First-principles data

Crystal & Space group & Theory & Colour CIELAB (L*) & Colour CIELAB (a*) & Colour CIELAB (b*) & Colour CIELAB (C*) \\
\hline
Ba2Mg4InGe3 & P-4m2, tetragonal & r²SCAN & 71 & -2 & -8 & 8 \\
Ba2AuZn3 & Fmmm & r²SCAN & 85 & -2 & 7 & 7 \\
BaYPd4In2 & P-6m2, hexagonal & r²SCAN & 73 & 7 & 8 & 11 \\
Mg2Ni2Ge & Immm, orthorhombic & r²SCAN & 77 & 1 & 5 & 5 \\